Calculated properties

Task: estimate the BEEF-vdW result for CdAlGaSe3Te (P1, triclinic).
Answer: hole effective mass (harmonic mean over directions) 0.381 m0 and ΔE_mix vs. P1 CdGa2Se3Te and P1 CdAl2Se3Te 2.226 meV atom⁻¹

Task: estimate the LDA result for Mg3BN3 (P4/mmm, tetragonal) (remark: doubtful: the gap is so narrow that the bands may be inverted).
Answer: hole effective mass (harmonic mean over directions) 1.045 m0

Q: What does r2SCAN+D3(BJ) give for Ga2Te2S3 (C2/m, monoclinic) (remark: doubtful)?
A: The hole effective mass (harmonic mean over directions) is 0.232 m0.

Q: What does r2SCAN give for AgCdAlSe3 (Cm) (remark: doubtful)?
A: The hole effective mass (harmonic mean over directions) is 0.897 m0.

Task: estimate the r2SCAN+rVV10 result for Pb7S2Se3Te2 (R3m, rhombohedral).
Answer: hole effective mass (harmonic mean over directions) 0.858 m0

Q: What does optB86b-vdW give for SnPb4Se4Te (R3m, rhombohedral) (remark: doubtful: the gap is so narrow that the bands may be inverted)?
A: The hole effective mass (harmonic mean over directions) is 0.096 m0.

Task: estimate the PBEsol result for ScAgZrS4 (Imma, orthorhombic).
Answer: hole effective mass (harmonic mean over directions) 0.318 m0, G_VRH 24.71 GPa, VRH Young's modulus 67.21 GPa, Hill-averaged Poisson ratio 0.360 and longitudinal wave speed c_L in a polycrystal 5.214 km s⁻¹

Q: What does PBEsol give for CdHg2Zn3S6 (P3m1)?
A: The hole effective mass (harmonic mean over directions) is 0.204 m0, the G_VRH is 22.54 GPa, the VRH Young's modulus is 60.81 GPa, the elastic stiffness constant C11 is 97.60 GPa and the elastic stiffness constant C12 is 47.04 GPa.

Task: estimate the LDA result for Rb2NbO3F (I4mm, tetragonal).
Answer: hole effective mass (harmonic mean over directions) 1.656 m0

Task: estimate the r2SCAN+D4 result for Ba2Ga4Te3Se5 (Pm, monoclinic).
Answer: hole effective mass (harmonic mean over directions) 0.747 m0 and ΔE_mix vs. Cccm BaGa2Te4 and Cccm BaGa2Se4 12.94 meV atom⁻¹

Task: estimate the SOGGA result for BeHg3Te3S (R3m, rhombohedral).
Answer: hole effective mass (harmonic mean over directions) 0.115 m0, max. Γ phonon freq. (computed cell) 537.6 cm⁻¹ and ΔE_mix vs. P-43m BeHg3Te4 and P-43m BeHg3S4 20.49 meV atom⁻¹

Q: What does vdW-DF-cx give for Ag2GaBS4 (I-4, tetragonal)?
A: The hole effective mass (harmonic mean over directions) is 0.816 m0.

Q: What does r2SCAN give for Sn3Ge3S3TeSe2 (Cm, monoclinic)?
A: The hole effective mass (harmonic mean over directions) is 0.323 m0, the max. Γ phonon freq. (computed cell) is 230.9 cm⁻¹ and the ΔE_mix vs. R3m SnGeSTe and R3m SnGeSSe is 0.836 meV atom⁻¹.

Task: estimate the r2SCAN+D3(BJ) result for In4PAsSb2 (I-4, tetragonal) (remark: doubtful: the gap is so narrow that the bands may be inverted).
Answer: hole effective mass (harmonic mean over directions) 0.045 m0

Q: What does PBEsol give for Sr3SSe2 (Immm)?
A: The hole effective mass (harmonic mean over directions) is 0.435 m0, the G_VRH is 30.86 GPa, the VRH Young's modulus is 76.18 GPa, the Hill-averaged Poisson ratio is 0.234 and the longitudinal wave speed c_L in a polycrystal is 4.510 km s⁻¹.

Q: What does AM05 give for GaB2NP2 (P3m1, trigonal)?
A: The hole effective mass (harmonic mean over directions) is 0.367 m0.

Task: estimate the AM05 result for InGa2Al3Sb6 (Pmm2, orthorhombic).
Answer: hole effective mass (harmonic mean over directions) 0.086 m0

Task: estimate the r2SCAN result for KIBr (C2/m, monoclinic) (remark: doubtful).
Answer: hole effective mass (harmonic mean over directions) 2.088 m0

Q: What does r2SCAN give for Rb2K2CdBi2 (R-3m)?
A: The hole effective mass (harmonic mean over directions) is 1.293 m0.

Task: estimate the HSE06+D3(BJ) result for MgBi2F12 (P-1) (remark: doubtful).
Answer: hole effective mass (harmonic mean over directions) 4.004 m0

Task: estimate the PBEsol result for BaPb2Te3 (P-3m1).
Answer: hole effective mass (harmonic mean over directions) 0.264 m0, G_VRH 21.73 GPa, VRH Young's modulus 55.12 GPa, elastic stiffness constant C11 66.46 GPa and elastic stiffness constant C12 18.45 GPa

Task: estimate the SCAN+rVV10 result for CaSrSeTe (R3m).
Answer: hole effective mass (harmonic mean over directions) 0.413 m0

Task: estimate the rVV10 result for Al4Si4Te3S (Pm, monoclinic).
Answer: hole effective mass (harmonic mean over directions) 0.384 m0, G_VRH 20.25 GPa, VRH Young's modulus 50.77 GPa, max. Γ phonon freq. (computed cell) 469.7 cm⁻¹, ΔE_mix vs. R-3m AlSiTe and R-3m AlSiS 10.84 meV atom⁻¹ and Hill-averaged Poisson ratio 0.254

Task: estimate the r2SCAN+D3(BJ) result for AgAuBr3Cl (Cc, monoclinic).
Answer: hole effective mass (harmonic mean over directions) 0.961 m0, max. Γ phonon freq. (computed cell) 312.7 cm⁻¹ and ΔE_mix vs. C2/c AgAuCl4 and C2/c AgAuBr4 2.785 meV atom⁻¹

Q: What does LDA give for TiSi5C6 (P3m1, trigonal)?
A: The hole effective mass (harmonic mean over directions) is 0.813 m0.

Task: estimate the rVV10 result for HfS2BrCl (P1).
Answer: hole effective mass (harmonic mean over directions) 1.741 m0, G_VRH 13.97 GPa, VRH Young's modulus 35.40 GPa, max. Γ phonon freq. (computed cell) 512.5 cm⁻¹, ΔE_mix vs. P-1 HfS2Br2 and P-1 HfS2Cl2 5.309 meV atom⁻¹ and Hill-averaged Poisson ratio 0.267

Q: What does EV93 give for SrHN (Cmcm)?
A: The hole effective mass (harmonic mean over directions) is 0.672 m0.

Task: estimate the r2SCAN result for Rb3AgBr2 (I4/mmm, tetragonal) (remark: doubtful).
Answer: hole effective mass (harmonic mean over directions) 0.963 m0

Q: What does r2SCAN give for K3Rh3Te5Se (Cm, monoclinic) (remark: doubtful)?
A: The hole effective mass (harmonic mean over directions) is 0.665 m0.

Task: estimate the vdW-DF-cx result for Mg6Te5S (Pm, monoclinic).
Answer: hole effective mass (harmonic mean over directions) 0.525 m0 and ΔE_mix vs. R3m MgS and R3m MgTe 22.73 meV atom⁻¹

Task: estimate the MVS result for Na2HfCl2Br4 (C2/m, monoclinic) (remark: doubtful).
Answer: hole effective mass (harmonic mean over directions) 2.761 m0

Task: estimate the LDA result for CsMgCuSe2 (Cmme, orthorhombic) (remark: doubtful).
Answer: hole effective mass (harmonic mean over directions) 1.010 m0